Calculated properties

According to HSE06, orthorhombic Ti4Al3 (Cmmm) has an electronic density of states near the Fermi level (within about 0.4 eV) of 0.447 states/eV per atom.
At the MGGAC level, tetragonal perovskite PbTiO3 shows a calculated largest gap near EF of 2.096 eV and a calculated occupied-unoccupied gap of 2.096 eV.
According to GGA-PBEsol, a neutral Pd-on-Zn antisite in ZrPd6Zn (P4/mmm) (32-atom cell) has an electronic density of states near the Fermi level (within about 0.4 eV) of 0.700 states/eV per atom.
At the LAK level, a neutral vanadium-on-niobium antisite in rhombohedral Nb2VN3 (R32) (cell size N_atoms = 24) shows an electronic density of states near the Fermi level (within about 0.4 eV) of 0.149 states/eV per atom.
At the r²SCAN level, Cd substituting for Sn in SnSb2Te4 (R-3m) (1 in 4) (remark: doubtful: it includes the strain energy of another functional's geometry) shows an energy of substitution of -0.23 eV.
According to GGA-PBEsol, Cu2GeSe3 (P31m) has an electronic density of states near the Fermi level (within about 0.4 eV) of 0.461 states/eV per atom.
According to MACE-MPA-0 (machine-learned potential), mercury-site zinc in orthorhombic Mg3HgSe4 (Pmn2_1) (substitution level 1/4) has an energy of substitution of -0.96 eV.
According to r²SCAN, Co substituting for Nb in NbS (P3m1) (1 in 18) has an energy of substitution of 1.24 eV.
According to r²SCAN, tetragonal La4GeAs2 (I-42d) has a cell parameter a of 9.285 Å and a c-axis lattice parameter of 9.271 Å.
According to PET-OMat-S (machine-learned potential), the (10-10) surface plane of trigonal Sr2MgS3 (P-3m1) (3.5 Å thick layer) has an E_surf of 0.84 J/m².
At the r2SCAN+D3(BJ) level, SrBiSe2F (P4/nmm) shows a cell volume per atom of 24.9 Å³ per atom.
According to GGA-PBEsol, cubic Ba4LaSn3O12 (Im-3m) has a cell parameter a of 8.503 Å.